DFT-HSE06 run on Hg3S2F2 (space group I213, #199) finished: computed min. direct gap = 3.38 eV, computed band gap with SOC = 3.23 eV
DFT-HSE06 run on La2MgSnO6 (space group P21/c) finished: computed E_g = 5.77 eV